First-principles data

With r2SCAN, we obtain for monoclinic Sr₂GaBiO₆ (C2/m) (constrained to the Sr₂AuBiO₆ lattice) a lowest optical phonon at the zone centre (negative if imaginary) of 74.86 cm⁻¹.
With r2SCAN, we obtain for orthorhombic Sn₂Si (Imma) a density of 4.992 g/cm³, a mean distance to the nearest neighbour of 2.563 Å, a lattice constant a of 4.326 Å, a lattice constant b of 13.15 Å, a lattice constant c of 6.210 Å and a mean distance from the Sn site to its 4 nearest neighbours of 2.754 Å.
With PBEsol, we obtain for SrLaAg2Sb2 (P-3m1) a bulk modulus of 57 GPa.
Calculations on rhombohedral CaYSeS (R3m) (+1.2% [0001]/[11̄00] shear strain) with HSE06 yield a computed band gap of 0.00 eV.
Calculations on monoclinic Ta₆C₅ (C2/m) (+2% equibiaxial strain in (001)) with r2SCAN yield a longest distance from C to its first shell of neighbours of 2.279 Å and a strain normal to the (001) plane of -1.362 %.
Calculations on Ga2O3 (Pbcn) (+0.5% biaxial strain in the (010) plane) with PBEsol yield a lowest optical phonon at the zone centre (negative if imaginary) of 134.0 cm⁻¹.
With r2SCAN, we obtain for orthorhombic Sc₂ZrPd₂Pt (Immm) a density of states within about 0.4 eV of the Fermi level of 0.506 states/eV per atom and a highest zone-centre vibration of the computed cell of 229.9 cm⁻¹.
With r2SCAN, we obtain for orthorhombic ZrAuLi₂ (Pmm2) an electron-phonon coupling constant λ of 0.669 and an electrons' mean free path at 300 K of 2.935 nm.